First-principles data

- the reaction Ir(acac)(CO)2* → Ir(CH3C(O)CHC(CH2)O)(CO)2* + H* on Al/Ir-terminated IrAl(110), acac: acetylacetonate: optB88-vdW//rev-vdW-DF2 (remark: this method puts whole depositions too far uphill) reaction energy (each species adsorbed separately) -0.47 eV
- Cu2O in its bulk form (space group Pn-3m), etch reaction 1/2 Cu2O(s) + Hacnac(g) → Cu(acnac)(g) + 0.5 H2O(g) (acnac = 4-iminopent-2-en-2-olate): rev-vdW-DF2//r²SCAN+rVV10 (remark: only r2SCAN+rVV10 has a lab check's verdict) overall reaction energy per atom removed 1.58 eV
- β-silicon nitride (space group P63/m, no. 176), point defect Sc(Si), net spin 1 μB at charge 0 and 0 μB at charge -1: HISS (remark: such values missed their lab check) relaxation energy (charge 0, from the geometry of charge -1) 0.87 eV, Huang Rhys factor (charge 0, from the geometry of charge -1) 12, effective phonon energy (charge 0, along the 0/-1 configuration coordinate) 63 meV, relaxation energy (charge -1, from the geometry of charge 0) 1.00 eV, Huang Rhys factor (charge -1, from the geometry of charge 0) 13, effective phonon energy (charge -1, along the 0/-1 configuration coordinate) 71 meV
- monoclinic HfO2 (space group P21/c), Ti on Hf's site next to a vacancy of O, charge +1, spin 1/2, on the O site with 3 Hf at a mean 2.08 Å, about C1 symmetry, nucleus: Ti with 6 O at 1.96 to 2.28 Å, part of the defect and with the most spin: DFT-HSE06 (remark: transition-metal guests' couplings missed their lab check; much of the isotropic part may be the PAW potential's error; the orbital term is left out, and may be large) isotropic ⁴⁷Ti hyperfine coupling a 25.9 MHz
- peroxy linkage formed by self-trapped holes (charge state +2) in an amorphous oxide of In and Ga in the atomic ratio 1:1, on atoms within a few Å of an O site at the top of the valence band, originally bonded to Ga at 1.85 Å, In at 2.02 Å, In at 2.22 Å: HISS (remark: a learned potential made the glass; not checked against measurements, and a related check on crystals missed; one site in one model) transition level below conduction band (+2/0) 1.70 eV, transition level above valence band (+2/0) 1.84 eV
- baddeleyite (zirconium dioxide), point defect Co(Zr), in its lowest form at each charge: DFT-r2SCAN (remark: a doubtful electronic state; not checked against measurements) relaxation volume (charge 0) -3.8 Å³
- nickel monosilicide (space group Pnma, no. 62), vacancy-mediated palladium diffusion, on Si's site, paired with a vacancy of Si, axes b < a < c: DFT-r2SCAN Bader charge of Pd (at the transition state) -0.58 e, magnetic moment of Pd (at the transition state) 0.0 μB, relaxation volume (at the transition state) 3.6 Å³, shortest Pd-Si distance (at the transition state) 2.23 Å, shortest Pd-Ni distance (at the transition state) 2.46 Å
- CuAu-I ordered InGaAs2, point defect Ir(Ga), net spin 0 μB at charge +2 and 1 μB at charge +1: DFT-r2SCAN (remark: one charge would lose its carrier to a band; such energies were too low in their lab check) vertical emission energy if radiative (electron capture at charge +2) 0.21 eV, vertical photoionization energy (hole release from charge +2) 0.09 eV
- niobium-doped 2H-MoSe2 (P63/mmc) at a doping level of 5.0×10²⁰ atoms/cm³ (3.12% Mo-site substitution), bulk layered crystal, periodic array of neutral dopants, at the undoped r2SCAN+rVV10 lattice, no spin-orbit coupling: LAK on r²SCAN+rVV10 geometries (remark: not checked against measurements; the sampled k-points may miss some valleys) Fermi level below the valence band edge 0.216 eV, Fermi level below the conduction band edge 1.248 eV
- stepped 4H-SiC(000-1) surface with bilayer steps, H-terminated except at the reaction site, reaction CH3* + H* → CH4(g) (recombinative desorption) at an atom of a step's edge and the lower terrace's nearest (Si-CH3 and C-H), 2.62 nm² cell: r²SCAN+rVV10 (remark: a state with two lone dangling bonds may have a lower, spin-polarized form) zero-point correction to the reaction energy (to the separated products) -0.11 eV
- SiH3SiHSiH3(a) → SiH3SiH(a) + SiH3(a), CoSi2(110), Co/Si termination: rev-vdW-DF2 (remark: not checked against measurements; an adsorbate has partly split) reaction energy (each species adsorbed separately) -0.45 eV
- O-terminated TiN(111) (1 ML of O on the sites of the next N layer, with H on one third of the O atoms), O atom (bonded to C and Hf; accepting an H bond from O; one of 4 alike) of intact adsorbed Hf(OMe)4, coverage 1.08 per nm²: r²SCAN on r²SCAN+rVV10 geometries (remark: an idealized termination; the hole is probably overscreened in this small cell) Bader charge of O (with the core hole, counting its charge) -0.71 e, adsorbate's gain of Bader electrons with the core hole (which overstates the charge transfer) 0.39